{"formula": "tetragonal MgCoPb", "sg": "P4/nmm", "xc": "r2SCAN meta-GGA", "incompressibility [GPa]": 72}
{"formula": "rhombohedral LaH₂Br", "sg": "R3̄m", "xc": "vdW-DF2", "incompressibility [GPa]": 30}
{"formula": "CrRu2ZnN", "sg": "P4/mmm", "xc": "SevenNet-0 (machine-learned potential)", "incompressibility [GPa]": 291}
{"formula": "monoclinic Ag₂In₂S₃Te", "sg": "C2", "xc": "r2SCAN meta-GGA", "incompressibility [GPa]": 52}
{"formula": "tetragonal TiAg₂Al₅", "sg": "I4/mmm", "xc": "GGA-PBEsol", "incompressibility [GPa]": 109}
{"formula": "tetragonal Ta₈Cr", "sg": "I4/mmm", "xc": "GGA-PBEsol", "incompressibility [GPa]": 211}
{"formula": "monoclinic Cu₂Ag", "sg": "C2/m", "xc": "PET-OMat-S (machine-learned potential)", "incompressibility [GPa]": 119}
{"formula": "trigonal Ca₃Al₃Ge₂NbO₁₄", "sg": "P321", "case": "same cell size and shape as Ca₃Al₃Si₂NbO₁₄", "xc": "GGA-PBEsol", "incompressibility [GPa]": 122}